Calculated properties

With PBEsol, we obtain for a neutral Sb(Ga) center (site 4 of 5) in ordered GaP0.8Sb0.2 (Cm) (relative to the pure elements, supercell of 30 atoms) a defect formation enthalpy ΔHf of 2.53 eV. With r2SCAN, we obtain for a neutral Co(Ag) center in Co2AgAl2 (R3m) (relative to the pure elements, supercell of 35 atoms) a defect formation enthalpy ΔHf of -0.02 eV. Calculations on a neutral V(Cu) center (6-fold site) in YCu6Ge2 (P4/mmm) (relative to the pure elements, supercell of 36 atoms) with r2SCAN yield a defect formation enthalpy ΔHf of 0.74 eV. With r2SCAN+SOC, we obtain for a neutral V(Zr) center in Zr2Nb2C3 (R-3m) (relative to the pure elements, supercell of 28 atoms) a defect formation enthalpy ΔHf of 3.69 eV. With PET-OMat-S (machine-learned potential), we obtain for a neutral Ta-on-Ga antisite in TaPt6Ga (P4/mmm) (32-atom cell, from the pure elements) a defect formation enthalpy ΔHf of -0.20 eV. With r2SCAN, we obtain for a neutral Ag-on-Al antisite in LiAgAl2Se4 (I-42m) (40-atom cell, from the pure elements) a defect formation enthalpy ΔHf of 3.64 eV. With r2SCAN+D3(BJ), we obtain for a neutral Ca(Sn) center in CaSnN2 (R-3m) (relative to the pure elements, supercell of 28 atoms) (remark: doubtful: it includes the strain energy of another functional's geometry) a defect formation enthalpy ΔHf of 1.10 eV. With PET-OMat-S (machine-learned potential), we obtain for a neutral V(Ag) center (site 1 of 2) in Ba4Ag2O (P21/m) (relative to the pure elements, supercell of 28 atoms) a defect formation enthalpy ΔHf of 0.55 eV. Calculations on a neutral Pt vacancy (site 3 of 3) in SrPt3 (R-3m) (36-atom cell, Pt-rich) with PBEsol yield a defect formation enthalpy ΔHf of 1.98 eV. With PBEsol, we obtain for a neutral In(Sn) center in In9Sn2Bi (P4/mmm) (relative to the pure elements, supercell of 24 atoms) a defect formation enthalpy ΔHf of -0.01 eV. Calculations on a neutral Br vacancy (5-fold site) in Na2SnBr4 (Cmmm) (28-atom cell, from the pure elements) with HSE06 yield a defect formation enthalpy ΔHf of 3.20 eV. With r2SCAN, we obtain for a neutral O(i) center in Sr2Ir3AgGa4 (P-4m2) (relative to the pure elements, supercell of 30 atoms) a defect formation enthalpy ΔHf of -2.09 eV.